Calculated properties

InGaZnO4 (P2/m, no. 10), fluorine–lithium defect pair (F_O–Li_Zn), Ga and Zn ordered in rows, charge +1, spin 1/2, on the O site with 3 In and 1 Zn at a mean 2.12 Å, about Cs symmetry, nucleus: F with 1 Li at 2.08 Å and 3 In at 2.28 to 2.32 Å, part of the defect, 2.83 Å from the atom with the most spin by HSE06 (remark: in a test radical the isotropic part was over 25% off the all-electron value) -> smallest-magnitude principal value of the ¹⁹F hyperfine tensor -12.5 MHz, intermediate-magnitude principal value of the ¹⁹F hyperfine tensor -13.7 MHz, largest-magnitude principal value of the ¹⁹F hyperfine tensor 18.7 MHz, core contribution to the ¹⁹F Fermi-contact hyperfine coupling -5.29 MHz
alpha-GaN, vacancy–fluorine defect pair (V_Ga–F_i), charge +1, spin 3/2, about C3v symmetry, nucleus: F with 1 N at 1.46 Å, part of the defect, 2.58 Å from the atom with the most spin by HSE06 (remark: a state with opposed spins is lower; the ground state is unsure; in a test radical the isotropic part was over 25% off the all-electron value) -> smallest-magnitude principal value of the ¹⁹F hyperfine tensor 143 MHz, intermediate-magnitude principal value of the ¹⁹F hyperfine tensor 176 MHz, largest-magnitude principal value of the ¹⁹F hyperfine tensor 176 MHz, core contribution to the ¹⁹F Fermi-contact hyperfine coupling -16.6 MHz
α-quartz SiO2 (P3221), F on O's site next to a vacancy of Si, charge -2, spin 1/2, about C1 symmetry, nucleus: F with 1 Si at 1.57 Å, part of the defect, 2.68 Å from the atom with the most spin by HSE06 (remark: HSE06, which gave the structure, may spread the hole too far; in a test radical the isotropic part was over 25% off the all-electron value) -> smallest-magnitude principal value of the ¹⁹F hyperfine tensor -7.37 MHz, intermediate-magnitude principal value of the ¹⁹F hyperfine tensor -14.1 MHz, largest-magnitude principal value of the ¹⁹F hyperfine tensor -14.8 MHz, core contribution to the ¹⁹F Fermi-contact hyperfine coupling 0.31 MHz